Q: What does r2SCAN+SOC give for WPt (space group P-1)?
A: The DOS within ~0.4 eV of EF is 0.537 states/eV per atom.

Q: What does PBEsol give for Ba4Mg3ZnGe4 (space group I-42m, No. 121)?
A: The DOS within ~0.4 eV of EF is 0.195 states/eV per atom, the G_VRH is 24.26 GPa, the E_Hill is 59.32 GPa, the highest phonon frequency at q = 0 for the cell used in the calculation is 263.3 cm-1, the ΔE_mix vs. P4/nmm BaMgGe and P4/nmm BaZnGe is 8.653 meV atom⁻¹ and the ν_VRH is 0.223.

Q: What does r2SCAN give for Ba2NbSnO6 (space group Fm-3m, No. 225)?
A: The DOS within ~0.4 eV of EF is 0.202 states/eV per atom.

Q: What does r2SCAN give for W4Si3Ge5 (space group Imm2, No. 44)?
A: The DOS within ~0.4 eV of EF is 0.172 states/eV per atom, the highest phonon frequency at q = 0 for the cell used in the calculation is 367.5 cm-1 and the ΔE_mix vs. I4/mmm WSi2 and I4/mmm WGe2 is 25.29 meV atom⁻¹.

Task: estimate the r2SCAN result for MgZn3Zr4Rh4 (space group I4mm, No. 107) (-0.8% uniaxial strain along [001]).
Answer: DOS within ~0.4 eV of EF 0.589 states/eV per atom, energy relative to the unstrained structure 0.425 meV atom⁻¹ and tension-positive uniaxial stress -1.090 GPa

Task: estimate the r2SCAN+rVV10 result for CoNiAu2Sn8 (space group I4/mmm, No. 139).
Answer: DOS within ~0.4 eV of EF 0.455 states/eV per atom

Q: What does HSEsol give for Hf3Co6Al2In (space group Immm, No. 71)?
A: The DOS within ~0.4 eV of EF is 0.501 states/eV per atom, the spin polarisation of the electronic states near the Fermi level is -25.17 % and the largest on-site spin moment is 1.720 Bohr magnetons.

Q: What does optB86b-vdW give for Ni2AgAl3 (space group P2/m, No. 10)?
A: The DOS within ~0.4 eV of EF is 0.316 states/eV per atom.

Q: What does r2SCAN give for Pd5Ge7 (space group I4mm, No. 107)?
A: The DOS within ~0.4 eV of EF is 0.358 states/eV per atom.

Task: estimate the LDA result for Hf4TaW3Si4 (space group I-42m).
Answer: DOS within ~0.4 eV of EF 0.493 states/eV per atom

Q: What does PBEsol give for DyPtBi (space group F-43m, No. 216)?
A: The DOS within ~0.4 eV of EF is 2.021 states/eV per atom, the spin polarisation of the electronic states near the Fermi level is -88.93 % and the largest on-site spin moment is 4.767 Bohr magnetons.

Q: What does LDA give for SnSiTe3 (space group P-31m, No. 162)?
A: The DOS within ~0.4 eV of EF is 0.331 states/eV per atom.

Q: What does LDA (VWN) give for Y2ScPt6Pd3 (space group C2/m, No. 12)?
A: The DOS within ~0.4 eV of EF is 0.698 states/eV per atom.

Q: What does r2SCAN give for Ba2SrCa3Mg6 (space group C2/m, No. 12)?
A: The DOS within ~0.4 eV of EF is 0.843 states/eV per atom, the G_VRH is 12.23 GPa, the E_Hill is 30.59 GPa, the highest phonon frequency at q = 0 for the cell used in the calculation is 187.4 cm-1, the ΔE_mix vs. P4/mmm BaCaMg2 and P4/mmm SrCaMg2 is 0.888 meV atom⁻¹ and the ν_VRH is 0.250.

Task: estimate the HSE06 result for YZnNiGe2 (space group F222, No. 22).
Answer: DOS within ~0.4 eV of EF 0.182 states/eV per atom

Q: What does vdW-DF give for Hf2SnPtSe8 (space group P2/m, No. 10)?
A: The DOS within ~0.4 eV of EF is 0.342 states/eV per atom.

Q: What does HSE06 give for LaY3O (space group P4/mmm, No. 123)?
A: The DOS within ~0.4 eV of EF is 0.944 states/eV per atom, the G_VRH is 31.93 GPa, the E_Hill is 80.57 GPa, the highest phonon frequency at q = 0 for the cell used in the calculation is 272.7 cm-1, the ν_VRH is 0.262 and the polycrystalline P-wave velocity is 4.262 km/s.

Q: What does HSE06 give for CaNbO3 (space group I4/mcm)?
A: The DOS within ~0.4 eV of EF is 0.251 states/eV per atom and the highest phonon frequency at q = 0 for the cell used in the calculation is 733.7 cm-1.

Task: estimate the PBEsol result for SrNiSi (space group P4/nmm, No. 129).
Answer: DOS within ~0.4 eV of EF 0.691 states/eV per atom and highest phonon frequency at q = 0 for the cell used in the calculation 360.2 cm-1

Task: estimate the optB86b-vdW result for MnFeNi4Cu2N2 (space group I4/mmm, No. 139) (remark: not the ground state).
Answer: DOS within ~0.4 eV of EF 0.899 states/eV per atom, spin polarisation of the electronic states near the Fermi level -31.24 % and largest on-site spin moment 3.046 Bohr magnetons

Task: estimate the r2SCAN result for HfSi2GeSe8 (space group Cmm2, No. 35).
Answer: DOS within ~0.4 eV of EF 0.354 states/eV per atom

Q: What does r2SCAN+D4 give for MgGaP (space group P4/nmm)?
A: The DOS within ~0.4 eV of EF is 0.308 states/eV per atom.

Q: What does r2SCAN give for La2Lu4CuAg (space group I4mm)?
A: The DOS within ~0.4 eV of EF is 1.260 states/eV per atom, the highest phonon frequency at q = 0 for the cell used in the calculation is 120.8 cm-1 and the ΔE_mix vs. P4mm LaLu2Cu and P4mm LaLu2Ag is 10.93 meV atom⁻¹.

Task: estimate the PBEsol result for monoclinic wolframite-type CuWO4 (+3% biaxial strain in the (010) plane) (remark: not the ground state; doubtful: two programs disagree under PBEsol).
Answer: DOS within ~0.4 eV of EF 0.257 states/eV per atom, spin polarisation of the electronic states near the Fermi level -24.24 %, energy relative to the unstrained structure 9.682 meV atom⁻¹ and average in-plane stress (tensile positive) 4.840 GPa